A thin (111)-oriented layer of TaH2 (tantalum dihydride) (about 10 Å thick) was studied in vdW-DF3-opt2, where its calculated band gap equals 0.0 eV. Ba3ScIr2O9 (P-3m1) was studied in MS-PBEl, where its density of states within about 0.4 eV of the Fermi level equals 0.358 states/eV per atom, its spin polarisation near the Fermi level equals -53.07 % and its largest spin moment on one atom equals 0.872 μB.